Simulation summary

Calculations on an unsupported 6-cation-layer ZrO2 (101) slab cleaved from the tetragonal P42/nmc phase (indexed on a 3.6 × 3.6 × 5.2 Å cell, bare, doped with 2 Nd for Zr and 1 O vacancy per 45 Å² cell, dopants in the outermost cation layer) with r2SCAN+rVV10 (remark: not checked against measurements) yield a mean effective coordination number of Nd of 6.6, a mean bond length of Nd of 2.406 Å, a mean Bader charge of Nd of 2.17 e, a shortest distance from Nd to Nd of 3.57 Å, a shortest distance from Nd to O vacancy of 4.09 Å and a mean change in the bond vectors far from the dopants of 0.02 Å.